According to GGA-PBEsol, Ag$_{8}$LaTe$_{6}$ (space group R$\bar{3}$) has a C$_{33}$ of 51.92 GPa, a C$_{44}$ of 10.83 GPa, a Poisson's ratio from the Hill-averaged bulk and shear moduli of 0.336, a speed of sound (longitudinal, polycrystalline) of 2.524 km s⁻¹, a polycrystalline transverse sound velocity of 1.254 km s⁻¹ and a Debye temperature from elastic wave velocities of 143.0 K.

At the GGA-PBEsol level, InZnMoF$_{6}$ (space group P312) shows a C$_{33}$ of 35.24 GPa, a C$_{44}$ of 10.46 GPa, a largest local spin magnetic moment μ$_{spin}$ of 1.916 μB, a Poisson's ratio from the Hill-averaged bulk and shear moduli of 0.360, a speed of sound (longitudinal, polycrystalline) of 3.467 km s⁻¹ and a polycrystalline transverse sound velocity of 1.621 km s⁻¹.

At the GGA-PBEsol level, Cu$_{3}$Ni (space group R$\bar{3}$m) shows a C$_{33}$ of 312.7 GPa, a C$_{44}$ of 52.43 GPa, a Poisson's ratio from the Hill-averaged bulk and shear moduli of 0.346, a speed of sound (longitudinal, polycrystalline) of 5.349 km s⁻¹, a polycrystalline transverse sound velocity of 2.592 km s⁻¹ and a Debye temperature from elastic wave velocities of 389.7 K.

At the GGA-PBEsol level, CaRuO3 (space group P6322) shows a C$_{33}$ of 380.7 GPa, a C$_{44}$ of 55.07 GPa, a Poisson's ratio from the Hill-averaged bulk and shear moduli of 0.298, a speed of sound (longitudinal, polycrystalline) of 6.300 km s⁻¹, a polycrystalline transverse sound velocity of 3.377 km s⁻¹ and a Debye temperature from elastic wave velocities of 476.4 K. When CaRuO3 (Pnma) is measured, the Debye temperature is 370 K (calorimetric, from low-temperature T^3 term, 3 to 10 K).

According to GGA-PBEsol, Sn$_{2}$GaZr$_{5}$ (space group I4/mcm) has a C$_{33}$ of 177.8 GPa, a C$_{44}$ of 45.91 GPa, a Poisson's ratio from the Hill-averaged bulk and shear moduli of 0.285, a speed of sound (longitudinal, polycrystalline) of 5.092 km s⁻¹, a polycrystalline transverse sound velocity of 2.791 km s⁻¹ and a Debye temperature from elastic wave velocities of 336.2 K.

At the GGA-PBEsol level, NiRhTi$_{2}$Sb$_{2}$ (space group R3m) shows a C$_{33}$ of 229.1 GPa, a C$_{44}$ of 63.13 GPa, a Poisson's ratio from the Hill-averaged bulk and shear moduli of 0.323, a speed of sound (longitudinal, polycrystalline) of 5.378 km s⁻¹, a polycrystalline transverse sound velocity of 2.751 km s⁻¹ and a Debye temperature from elastic wave velocities of 351.5 K.

At the GGA-PBEsol level, PdNb$_{3}$S$_{6}$ (space group R$\bar{3}$) shows a C$_{33}$ of 114.1 GPa, a C$_{44}$ of 27.47 GPa, a Poisson's ratio from the Hill-averaged bulk and shear moduli of 0.302, a speed of sound (longitudinal, polycrystalline) of 4.971 km s⁻¹, a polycrystalline transverse sound velocity of 2.645 km s⁻¹ and a Debye temperature from elastic wave velocities of 338.1 K.

According to r²SCAN, tetragonal MnY2MgB (space group P4/mmm) has a C$_{33}$ of 153.6 GPa, a C$_{44}$ of 46.60 GPa, a largest local spin magnetic moment μ$_{spin}$ of 3.277 μB, a Poisson's ratio from the Hill-averaged bulk and shear moduli of 0.189, a speed of sound (longitudinal, polycrystalline) of 5.718 km s⁻¹ and a polycrystalline transverse sound velocity of 3.541 km s⁻¹.

At the GGA-PBEsol level, Al$_{4}$RhIr$_{3}$ (space group I4/mmm) shows a C$_{33}$ of 343.1 GPa, a C$_{44}$ of 132.1 GPa, a Poisson's ratio from the Hill-averaged bulk and shear moduli of 0.300, a speed of sound (longitudinal, polycrystalline) of 5.590 km s⁻¹, a polycrystalline transverse sound velocity of 2.985 km s⁻¹ and a Debye temperature from elastic wave velocities of 419.0 K.

According to GGA-PBEsol, Zr6GaBi2 (space group P-62m) has a C$_{33}$ of 146.7 GPa, a C$_{44}$ of 64.96 GPa, a Poisson's ratio from the Hill-averaged bulk and shear moduli of 0.291, a speed of sound (longitudinal, polycrystalline) of 4.625 km s⁻¹, a polycrystalline transverse sound velocity of 2.511 km s⁻¹ and a Debye temperature from elastic wave velocities of 297.1 K.

At the GGA-PBEsol level, BaAl2Ti2O8 (space group P-3) shows a C$_{33}$ of 100.6 GPa, a C$_{44}$ of 23.72 GPa, a Poisson's ratio from the Hill-averaged bulk and shear moduli of 0.338, a speed of sound (longitudinal, polycrystalline) of 5.894 km s⁻¹, a polycrystalline transverse sound velocity of 2.915 km s⁻¹ and a Debye temperature from elastic wave velocities of 385.1 K.

At the HISS level, Al$_{3}$Mg$_{2}$B$_{10}$ (space group P6/mmm) shows a C$_{33}$ of 452.6 GPa, a C$_{44}$ of 44.41 GPa and a Poisson's ratio from the Hill-averaged bulk and shear moduli of 0.215.

At the GGA-PBEsol level, Au$_{2}$NiSc$_{3}$ (space group P$\bar{3}$m1) shows a C$_{33}$ of 161.2 GPa, a C$_{44}$ of 36.46 GPa, a Poisson's ratio from the Hill-averaged bulk and shear moduli of 0.354, a speed of sound (longitudinal, polycrystalline) of 4.277 km s⁻¹, a polycrystalline transverse sound velocity of 2.035 km s⁻¹ and a Debye temperature from elastic wave velocities of 260.9 K.

At the GGA-PBEsol level, InCa$_{3}$O (space group P6$_{3}$/mmc) shows a C$_{33}$ of 111.7 GPa, a C$_{44}$ of 4.32 GPa and a Poisson's ratio from the Hill-averaged bulk and shear moduli of 0.337.

At the r2SCAN+rVV10 level, CrSeBr (space group P3m1) shows a C$_{33}$ of 30.30 GPa, a C$_{44}$ of 7.93 GPa, a largest local spin magnetic moment μ$_{spin}$ of 3.074 μB, an atomic orbital magnetic moment (most magnetic element) of 0.005 μB and a Poisson's ratio from the Hill-averaged bulk and shear moduli of 0.251.

At the GGA-PBEsol level, Al$_{2}$Au$_{2}$Zr (space group P4/nmm) shows a C$_{33}$ of 185.7 GPa, a C$_{44}$ of 49.47 GPa, a Poisson's ratio from the Hill-averaged bulk and shear moduli of 0.373, a speed of sound (longitudinal, polycrystalline) of 4.335 km s⁻¹, a polycrystalline transverse sound velocity of 1.949 km s⁻¹ and a Debye temperature from elastic wave velocities of 250.3 K.

According to GGA-PBEsol, Ag$_{3}$Rb$_{2}$CsSb$_{2}$ (space group R$\bar{3}$m) has a C$_{33}$ of 34.70 GPa, a C$_{44}$ of 12.10 GPa, a maximum zone-centre phonon frequency ω$_{max}$ of the modelled cell of 202.5 1/cm, a Poisson's ratio from the Hill-averaged bulk and shear moduli of 0.283, a speed of sound (longitudinal, polycrystalline) of 2.457 km s⁻¹ and a polycrystalline transverse sound velocity of 1.351 km s⁻¹.

At the GGA-PBEsol level, In$_{4}$Ag$_{2}$RhBa (space group R$\bar{3}$m) shows a C$_{33}$ of 71.56 GPa, a C$_{44}$ of 27.30 GPa, a Poisson's ratio from the Hill-averaged bulk and shear moduli of 0.325, a speed of sound (longitudinal, polycrystalline) of 3.383 km s⁻¹, a polycrystalline transverse sound velocity of 1.724 km s⁻¹ and a Debye temperature from elastic wave velocities of 200.7 K.

At the GGA-PBEsol level, Ti4TaNb3Ru8 (space group R-3m) shows a C$_{33}$ of 362.9 GPa, a C$_{44}$ of 64.77 GPa and a Poisson's ratio from the Hill-averaged bulk and shear moduli of 0.367.

At the GGA-PBEsol level, HfNbCSn (space group P$\bar{3}$m1) shows a C$_{33}$ of 276.4 GPa, a C$_{44}$ of 113.2 GPa, a Poisson's ratio from the Hill-averaged bulk and shear moduli of 0.255, a speed of sound (longitudinal, polycrystalline) of 5.302 km s⁻¹, a polycrystalline transverse sound velocity of 3.039 km s⁻¹ and a Debye temperature from elastic wave velocities of 397.0 K.

According to GGA-PBEsol, Hf2ZrNbN4 (space group P-6m2) has a C$_{33}$ of 551.0 GPa, a C$_{44}$ of 134.3 GPa, a Poisson's ratio from the Hill-averaged bulk and shear moduli of 0.260, a speed of sound (longitudinal, polycrystalline) of 6.782 km s⁻¹, a polycrystalline transverse sound velocity of 3.864 km s⁻¹ and a Debye temperature from elastic wave velocities of 570.7 K.

According to HSE, Ni$_{3}$RuLa$_{2}$Si$_{4}$ (space group P$\bar{4}$m2) has a C$_{33}$ of 181.2 GPa, a C$_{44}$ of 102.8 GPa and a Poisson's ratio from the Hill-averaged bulk and shear moduli of 0.241.

At the GGA-PBEsol level, Ru$_{4}$VGe$_{3}$ (space group I4/mmm) shows a C$_{33}$ of 412.1 GPa, a C$_{44}$ of 77.12 GPa, a largest local spin magnetic moment μ$_{spin}$ of 0.777 μB, a Poisson's ratio from the Hill-averaged bulk and shear moduli of 0.331, a speed of sound (longitudinal, polycrystalline) of 5.987 km s⁻¹ and a polycrystalline transverse sound velocity of 3.009 km s⁻¹.

According to GGA-PBEsol, VTi$_{2}$ZrN$_{4}$ (space group R$\bar{3}$m) has a C$_{33}$ of 503.7 GPa, a C$_{44}$ of 219.4 GPa, a Poisson's ratio from the Hill-averaged bulk and shear moduli of 0.245, a speed of sound (longitudinal, polycrystalline) of 9.254 km s⁻¹, a polycrystalline transverse sound velocity of 5.378 km s⁻¹ and a Debye temperature from elastic wave velocities of 833.5 K.

At the GGA-PBEsol level, Sn$_{2}$MnZr$_{6}$ (space group P$\bar{6}$2m) shows a C$_{33}$ of 135.6 GPa, a C$_{44}$ of 59.86 GPa, a Poisson's ratio from the Hill-averaged bulk and shear moduli of 0.334, a speed of sound (longitudinal, polycrystalline) of 4.800 km s⁻¹, a polycrystalline transverse sound velocity of 2.399 km s⁻¹ and a Debye temperature from elastic wave velocities of 291.5 K.

At the GGA-PBEsol level, Sc$_{2}$SbBi (space group P6$_{3}$/mmc) shows a C$_{33}$ of 106.0 GPa, a C$_{44}$ of 58.47 GPa and a Poisson's ratio from the Hill-averaged bulk and shear moduli of 0.279.

At the GGA-PBEsol level, NiIr$_{4}$Ru$_{4}$ (space group I4/mmm) shows a C$_{33}$ of 565.3 GPa, a C$_{44}$ of 256.4 GPa, a Poisson's ratio from the Hill-averaged bulk and shear moduli of 0.245, a speed of sound (longitudinal, polycrystalline) of 6.096 km s⁻¹, a polycrystalline transverse sound velocity of 3.540 km s⁻¹ and a Debye temperature from elastic wave velocities of 492.6 K.

According to GGA-PBEsol, Mg4Rh2SnGe (space group P-6m2) has a C$_{33}$ of 125.9 GPa, a C$_{44}$ of 46.11 GPa, a Poisson's ratio from the Hill-averaged bulk and shear moduli of 0.285, a speed of sound (longitudinal, polycrystalline) of 5.230 km s⁻¹, a polycrystalline transverse sound velocity of 2.868 km s⁻¹ and a Debye temperature from elastic wave velocities of 362.6 K.

At the GGA-PBEsol level, Rb$_{3}$HCl$_{2}$ (space group P$\bar{3}$m1) shows a C$_{33}$ of 22.46 GPa, a C$_{44}$ of 11.28 GPa, a Poisson's ratio from the Hill-averaged bulk and shear moduli of 0.266, a speed of sound (longitudinal, polycrystalline) of 2.969 km s⁻¹, a polycrystalline transverse sound velocity of 1.675 km s⁻¹ and a Debye temperature from elastic wave velocities of 174.2 K.

According to HISS, BiAg$_{3}$Ca$_{4}$ (space group R$\bar{3}$m) has a C$_{33}$ of 42.13 GPa, a C$_{44}$ of 18.29 GPa, a Poisson's ratio from the Hill-averaged bulk and shear moduli of 0.289, a speed of sound (longitudinal, polycrystalline) of 3.254 km s⁻¹, a polycrystalline transverse sound velocity of 1.773 km s⁻¹ and a Debye temperature from elastic wave velocities of 194.4 K.

According to GGA-PBEsol, Ti2TaMn3 (space group P4/mmm) has a C$_{33}$ of 390.4 GPa, a C$_{44}$ of 59.31 GPa, a Poisson's ratio from the Hill-averaged bulk and shear moduli of 0.327, a speed of sound (longitudinal, polycrystalline) of 5.933 km s⁻¹, a polycrystalline transverse sound velocity of 3.010 km s⁻¹ and a Debye temperature from elastic wave velocities of 426.1 K.

At the GGA-PBEsol level, BaAu3Bi3 (space group P63/m) shows a C$_{33}$ of 92.04 GPa, a C$_{44}$ of 22.37 GPa, a Poisson's ratio from the Hill-averaged bulk and shear moduli of 0.360, a speed of sound (longitudinal, polycrystalline) of 2.512 km s⁻¹, a polycrystalline transverse sound velocity of 1.174 km s⁻¹ and a Debye temperature from elastic wave velocities of 130.3 K.